[transition-state theory on RPBE//r²SCAN+rVV10] (111)-oriented silicon in which every top surface atom carries one H atom, etch step (*Si)Si(OH)3 + HCl(g) → *SiH + SiCl(OH)3(g) (HCl breaking the last Si-Si back bond), 1.15 nm² supercell (remark: r2SCAN+rVV10 missed its lab check on barriers): log10 of the rate of crossing the barrier in s⁻¹ (from the gas at 1 Torr, per free site, 25 °C) = -22.3, log10 of the rate of crossing the barrier in s⁻¹ (from the gas at 1 Torr, per free site, 250 °C) = -12.0, log10 of the rate of crossing the barrier in s⁻¹ (from the gas at 1 Torr, per free site, 600 °C) = -6.5
[transition-state theory on RPBE//r²SCAN+rVV10] (111)-oriented germanium in which every top surface atom carries one H atom, etch step (*Ge)3GeH + NH3(g) → (*Ge)2GeH(NH2) + *GeH (NH3 breaking the Ge-Ge back bond), 1.25 nm² supercell (remark: r2SCAN+rVV10 missed its lab check on barriers): log10 of the rate of crossing the barrier in s⁻¹ (from the gas at 1 Torr, per free site, 25 °C) = -37.2, log10 of the rate of crossing the barrier in s⁻¹ (from the gas at 1 Torr, per free site, 250 °C) = -20.1, log10 of the rate of crossing the barrier in s⁻¹ (from the gas at 1 Torr, per free site, 600 °C) = -10.9
[transition-state theory on HSE06-D3(BJ)//r²SCAN+rVV10 with a ωB97M-V cluster correction] α-cristobalite SiO2(101) with 4.9 single silanols per nm², etch step (*O)2SiF2 + CH2F2(g) → (*O)SiF3 + *OCH2F (CH2F2 breaking the Si-O back bond; once the site has reacted with 1 HF), 1.63 nm² cell (remark: r2SCAN+rVV10 missed its lab check on barriers): log10 of the rate of crossing the barrier in s⁻¹ (from the gas at 1 Torr, per free site, 25 °C) = -35.0, log10 of the rate of crossing the barrier in s⁻¹ (from the gas at 1 Torr, per free site, 250 °C) = -19.4, log10 of the rate of crossing the barrier in s⁻¹ (from the gas at 1 Torr, per free site, 600 °C) = -10.9, log10 of the rate constant of crossing the barrier in s⁻¹ (from the adsorbed state, 25 °C) = -29.2, log10 of the rate constant of crossing the barrier in s⁻¹ (from the adsorbed state, 250 °C) = -11.8, log10 of the rate constant of crossing the barrier in s⁻¹ (from the adsorbed state, 600 °C) = -2.5
[transition-state theory on HSE06-D3(BJ)//r²SCAN+rVV10] hydrogen-passivated Si₀.₅Ge₀.₅(100)-2×1 surface with a single H bonded to every dimer atom, etch step (*Si)2(*SiH)Ge(OH) + H2O(g) → (*Si)2Ge(OH)2 + *SiH2 (H2O breaking the Ge-Si dimer bond), site: Ge, initial bonds: O 1.81 Å, Si 2.40 Å, Si 2.42 Å, Si 2.46 Å, bond broken: 2.46 Å, cell area: 1.22 nm² (remark: r2SCAN+rVV10 missed its lab check on barriers; one random arrangement of the alloy): log10 of the rate of crossing the barrier in s⁻¹ (from the gas at 1 Torr, per free site, 25 °C) = -15.5, log10 of the rate of crossing the barrier in s⁻¹ (from the gas at 1 Torr, per free site, 250 °C) = -7.9, log10 of the rate of crossing the barrier in s⁻¹ (from the gas at 1 Torr, per free site, 600 °C) = -3.7, log10 of the rate constant of crossing the barrier in s⁻¹ (from the adsorbed state, 25 °C) = -12.9, log10 of the rate constant of crossing the barrier in s⁻¹ (from the adsorbed state, 250 °C) = -2.3, log10 of the rate constant of crossing the barrier in s⁻¹ (from the adsorbed state, 600 °C) = 3.3
[transition-state theory on r²SCAN+rVV10] H-passivated GaN(0001), except at the reaction site, reaction InCH3(g) + NH2* → NH(InH(CH3))* (insertion in a surface bond) at a surface Ga atom, θ_H = 0.75 ML, neighbouring Ga site occupied by H, cell area 1.05 nm² (remark: not checked against measurements; the surface rearranged as it relaxed): log10 of the rate of crossing the barrier in s⁻¹ (from the gas at 1 Torr, per free site, 1100 °C) = 1.8, log10 of the rate constant of crossing the barrier in s⁻¹ (from the adsorbed state, 700 °C) = -1.5, log10 of the rate constant of crossing the barrier in s⁻¹ (from the adsorbed state, 900 °C) = 1.1, log10 of the rate constant of crossing the barrier in s⁻¹ (from the adsorbed state, 1100 °C) = 2.9
[transition-state theory on RPBE//r²SCAN+rVV10] fluorinated (1̄11)-oriented slab of monoclinic HfO₂ with 18.3 × 10¹⁴ fluorine atoms per cm², ligand transfer F* + Zn(C2H5)2 → C2H5* + ZnF(C2H5), which hands C2H5 to a top Hf atom (originally bonded to 5 F and 3 O), surface unit cell of 1.31 nm² (remark: r2SCAN+rVV10 missed its lab check on barriers; a higher saddle may lie on the way; the products lie above the transition state; the starting site has a lower form; the surface is metastable, as it has a lower form): log10 of the rate of crossing the barrier in s⁻¹ (from the gas at 1 Torr, per free site, 150 °C) = -8.6, log10 of the rate of crossing the barrier in s⁻¹ (from the gas at 1 Torr, per free site, 250 °C) = -6.8, log10 of the rate of crossing the barrier in s⁻¹ (from the gas at 1 Torr, per free site, 350 °C) = -5.6
[transition-state theory on HSE06-D3(BJ)//r²SCAN+rVV10] H-covered (0001̄) face of 4H-SiC, reaction AlCH3(g) + H* → AlH(CH3)* (insertion in a surface bond) at a surface C atom, surface cell area 0.98 nm² (remark: not checked against measurements): log10 of the rate of crossing the barrier in s⁻¹ (from the gas at 1 Torr, per free site, 1100 °C) = -2.1, log10 of the rate of crossing the barrier in s⁻¹ (from the gas at 1 Torr, per free site, 1350 °C) = -1.1, log10 of the rate of crossing the barrier in s⁻¹ (from the gas at 1 Torr, per free site, 1600 °C) = -0.4, log10 of the rate constant of crossing the barrier in s⁻¹ (from the adsorbed state, 1100 °C) = 5.4, log10 of the rate constant of crossing the barrier in s⁻¹ (from the adsorbed state, 1350 °C) = 6.4
[transition-state theory on HSE06-D3(BJ)//r²SCAN+rVV10 with a ωB97M-V cluster correction] (0001) surface of β-Si₃N₄ terminated by F (6.0 nm⁻²) and NH (6.0 nm⁻²), etch step (*N)2(*NH)SiF + HF(g) → (*N)2SiF2···*NH2 (HF adding across the Si-N back bond (to *NH)), 1.50 nm² supercell (remark: r2SCAN+rVV10 missed its lab check on barriers): log10 of the rate of crossing the barrier in s⁻¹ (from the gas at 1 Torr, per free site, 25 °C) = -16.1, log10 of the rate of crossing the barrier in s⁻¹ (from the gas at 1 Torr, per free site, 250 °C) = -8.3, log10 of the rate of crossing the barrier in s⁻¹ (from the gas at 1 Torr, per free site, 600 °C) = -4.0, log10 of the rate constant of crossing the barrier in s⁻¹ (from the adsorbed state, 25 °C) = -9.6